Crystal	Space group	Theory	Result
AlScIn4N6	Cm	PBE	Al–neighbour distance averaged over the 4 closest atoms 1.960 Å; Sc–neighbour distance averaged over the 4 closest atoms 2.101 Å
InAl3P2AsSb	Pmm2	PBE	Al–neighbour distance averaged over the 4 closest atoms 2.506 Å
Al2Ga2AsSb3	Cm	PBEsol	Al–neighbour distance averaged over the 4 closest atoms 2.598 Å
Ga3AlLi4O8	C2	PBE	Al–neighbour distance averaged over the 4 closest atoms 1.784 Å; Ga–neighbour distance averaged over the 4 closest atoms 1.870 Å
Al6P2As3Sb	Cm	r2SCAN	Al–neighbour distance averaged over the 4 closest atoms 2.467 Å
Al3Ga3AsSb5	Cm	LDA	Al–neighbour distance averaged over the 4 closest atoms 2.608 Å
AlGa3O6	Cm	PBE	Al–neighbour distance averaged over the 4 closest atoms 1.916 Å; Ga–neighbour distance averaged over the 4 closest atoms 1.905 Å
In2AlBN4	Cm	PBE	Al–neighbour distance averaged over the 4 closest atoms 1.945 Å; B–neighbour distance averaged over the 4 closest atoms 1.724 Å
GaAlSb2	Cm	PBEsol	Al–neighbour distance averaged over the 4 closest atoms 2.665 Å
In3AlSc2N6	P1	PBE	Al–neighbour distance averaged over the 4 closest atoms 1.940 Å
Al3Tl3Se5Te	Cm	r2SCAN+D3(BJ)	Al–neighbour distance averaged over the 4 closest atoms 2.506 Å
GaAlIn3ScN6	Cm	PBEsol	Al–neighbour distance averaged over the 4 closest atoms 1.951 Å; Ga–neighbour distance averaged over the 4 closest atoms 1.999 Å
CsAlS2	C2/c	r2SCAN	Al–neighbour distance averaged over the 4 closest atoms 2.253 Å
InAl3As2Sb2	Pm	PBEsol	Al–neighbour distance averaged over the 4 closest atoms 2.574 Å
GaAl3InSb5	Cm	r2SCAN	Al–neighbour distance averaged over the 4 closest atoms 2.683 Å; In–neighbour distance averaged over the 4 closest atoms 2.812 Å
GaAlIn4As6	C222	PBE	Al–neighbour distance averaged over the 4 closest atoms 2.520 Å
Al2In3N5	Cm	PBEsol	Al–neighbour distance averaged over the 4 closest atoms 1.922 Å
InGaScAlO6	Cm	PBEsol	Al–neighbour distance averaged over the 4 closest atoms 1.820 Å; Sc–neighbour distance averaged over the 4 closest atoms 1.995 Å
Al5InN6	Pm	PBE	Al–neighbour distance averaged over the 4 closest atoms 1.923 Å
AlGa3P3As	Amm2	PBEsol	Al–neighbour distance averaged over the 4 closest atoms 2.382 Å
Al2GaInO6	Cm	PBEsol	Al–neighbour distance averaged over the 4 closest atoms 1.785 Å
Ga3AlIn2N6	Cm	PBE	Al–neighbour distance averaged over the 4 closest atoms 1.938 Å; Ga–neighbour distance averaged over the 4 closest atoms 1.985 Å
AlScGa2In4N8	C2	PBE	Al–neighbour distance averaged over the 4 closest atoms 1.935 Å; Sc–neighbour distance averaged over the 4 closest atoms 2.079 Å
GaAlB4As6	Cm	PBE	Al–neighbour distance averaged over the 4 closest atoms 2.410 Å; B–neighbour distance averaged over the 4 closest atoms 2.137 Å
GaAl3ZnCdO8	P-1	PBE	Al–neighbour distance averaged over the 4 closest atoms 1.875 Å
In3AlP3As	Amm2	PBEsol	Al–neighbour distance averaged over the 4 closest atoms 2.431 Å
InAlGa2O6	Cm	PBEsol	Al–neighbour distance averaged over the 4 closest atoms 1.796 Å; In–neighbour distance averaged over the 4 closest atoms 2.128 Å
GaAl2In3P3As3	Cm	PBEsol	Al–neighbour distance averaged over the 4 closest atoms 2.446 Å; Ga–neighbour distance averaged over the 4 closest atoms 2.446 Å
AlGa2As2Sb	P1	PBE	Al–neighbour distance averaged over the 4 closest atoms 2.557 Å
Al2InB3N6	Cm	PBEsol	Al–neighbour distance averaged over the 4 closest atoms 1.887 Å; B–neighbour distance averaged over the 4 closest atoms 1.658 Å
In4Al2As5P	P1	PBE	Al–neighbour distance averaged over the 4 closest atoms 2.478 Å
GaAl3O6	Cm	PBEsol	Al–neighbour distance averaged over the 4 closest atoms 1.857 Å; Ga–neighbour distance averaged over the 4 closest atoms 1.831 Å